{"compound": "free-standing (001) slab of antipolar orthorhombic (Pbca) Hf0.5Zr0.5O2 with 6 cation layers", "system": "(hkl) relative to a 10.0 Å × 5.2 Å × 5.1 Å cell, planes alternately Hf and Zr, adsorbate-free, 2 Gd on Hf sites with 1 V_O per 53 Å² cell, dopants one cation layer below the surface", "method": "one-shot HSE06 on r²SCAN+rVV10 orbitals and geometries", "remark": "not checked against measurements; includes a lasting rearrangement of the host", "dissolution energy of bixbyite Gd2O3 with displaced host cations forming monoclinic HfO2 [eV per Gd]": -0.388}